1. CdHgSe2 in P3m1, (11-20) surface, 8.7 Å film: PBEsol valence band maximum below the vacuum level 5.63 eV
2. Ti<sub>2</sub>N<sub>2</sub>FBr, two-dimensional (2D) nanosheet: LDA (remark: doubtful) valence band maximum below the vacuum level 6.75 eV
3. Sn<sub>2</sub>GeSeTe<sub>2</sub> (11-20) surface in P3m1, 4.3 Å thick layer: optB86b-vdW valence band maximum below the vacuum level 4.84 eV
4. ordered Mg<sub>0.5</sub>Zn<sub>0.5</sub>O (010) surface in Pmc2<sub>1</sub>, 11.2 Å thick layer: PBEsol valence band maximum below the vacuum level 5.20 eV
5. lonsdaleite (C) in P63/mmc, (10-10) surface, 4.4 Å film, hydrogen-capped: PBE0@PBE valence band maximum below the vacuum level 4.60 eV
6. In2GaAl2P5 in Cm, (010) surface, 4.0 Å film: WC valence band maximum below the vacuum level 5.63 eV
7. MgSn<sub>2</sub>O<sub>3</sub> in Cmme, two-dimensional (2D) nanosheet, 2 layers thick: PBE+D3(BJ) valence band maximum below the vacuum level 4.12 eV
8. strontiofluorite (SrF<sub>2</sub>), (111) slab, 16.6 Å thick layer: r2SCAN valence band maximum below the vacuum level 8.15 eV [experiment: SrF2 (Fm-3m): ionisation energy 10.96 eV (printed as work function, counted from valence band top)]
9. HfZr<sub>2</sub>SnS<sub>8</sub> in Cm, two-dimensional (2D) nanosheet, 2 layers thick: PBE+D3(BJ) valence band maximum below the vacuum level 6.45 eV
10. ordered Cs<sub>0.5</sub>Rb<sub>0.5</sub>I, (11-20)-cut slab, ~11 Å slab cut parallel to the {110} planes of the cubic parent structure: revPBE+D3(BJ) valence band maximum below the vacuum level 5.11 eV
11. CdZnS2, (11-20) film, about 8 Å thick (on the ordered crystal's own axes), with Te for the outermost S: r2SCAN valence band maximum below the vacuum level 6.09 eV
12. RbSbF<sub>6</sub> (11-20) surface in R-3, 11.6 Å thick layer: LDA valence band maximum below the vacuum level 9.94 eV
13. HfSnO<sub>4</sub> (010) surface in Cmmm, 13.8 Å thick layer: HSE06 valence band maximum below the vacuum level 8.55 eV
14. Mg<sub>2</sub>CdO<sub>3</sub> (010) surface in Immm, 6.7 Å thick layer: PBEsol valence band maximum below the vacuum level 5.06 eV
15. Ba<sub>3</sub>P<sub>4</sub> (010) surface in Fdd2, 13.8 Å thick layer: PBE+D4 valence band maximum below the vacuum level 2.74 eV
16. RbBa<sub>2</sub>PCl<sub>2</sub> (11-20) surface in P-6m2, 6.7 Å thick layer: PBE valence band maximum below the vacuum level 2.43 eV
17. CdI2-type GeI2 in P-3m1, sheet, 4 layers: rSCAN valence band maximum below the vacuum level 6.02 eV
18. AlAs (110) surface, 8.1 Å thick layer: PBE valence band maximum below the vacuum level 5.36 eV [experiment: AlAs (F-43m): ionisation energy 6 eV]
19. AlNbO<sub>4</sub> (010) surface in Pbcn, 11.3 Å thick layer: PBEsol valence band maximum below the vacuum level 6.84 eV
20. AlN (11-20) surface, 6.3 Å thick layer: PBE valence band maximum below the vacuum level 5.84 eV [experiment: AlN (P63mc): ionisation energy 9.5 eV (air-exposed epitaxial film, unchanged after sputter and anneal, synchrotron ARUPS)]
21. Cd2Hg3ZnTe6 in Cm, (010) surface, 13.5 Å film: WC valence band maximum below the vacuum level 5.01 eV
22. In<sub>2</sub>SbI in P6<sub>3</sub>mc, two-dimensional (2D) nanosheet, 1-layer: PBE+D3(BJ) (remark: doubtful) valence band maximum below the vacuum level 4.63 eV
23. ordered GeS<sub>0.5</sub>Te<sub>0.5</sub> (010) surface in Cm, 8.0 Å thick layer: TPSS valence band maximum below the vacuum level 4.82 eV
24. CdHgZnTe<sub>3</sub> (100) surface in Imm2, 6.7 Å thick layer: HSE06@PBE valence band maximum below the vacuum level 5.46 eV
25. GeO2, (101) film, about 7 Å thick, with Se for the outermost O: LAK valence band maximum below the vacuum level 5.49 eV
26. TiWO5 in Pmn21, (100) surface, 3.8 Å film: HSEsol valence band maximum below the vacuum level 8.10 eV
27. BiSbSeTe<sub>2</sub> in C2/m, two-dimensional (2D) nanosheet, 1-layer: PBE+D3(BJ) valence band maximum below the vacuum level 5.11 eV
28. AlBN<sub>2</sub> (11-20) surface in P3m1, 5.7 Å thick layer: LDA valence band maximum below the vacuum level 5.34 eV
29. wurtzite InAs (10-10) surface, 11.3 Å thick layer: RPBE valence band maximum below the vacuum level 4.85 eV [experiment: InAs (F-43m): ionisation energy 5.3 eV (photoemission threshold)]
30. PbBr2 in Cmce, sheet, 2 layers: HSE06@PBE valence band maximum below the vacuum level 7.45 eV
31. Cs<sub>2</sub>PtBr<sub>6</sub>, (110)-cut slab, roughly 8 angstroms thick, using the ordered phase's crystallographic axes, outermost bromine atoms replaced by iodine: PBE valence band maximum below the vacuum level 5.73 eV
32. A-type Y2O3 in P-3m1, (0001) surface, 11.6 Å film: MS2 valence band maximum below the vacuum level 6.42 eV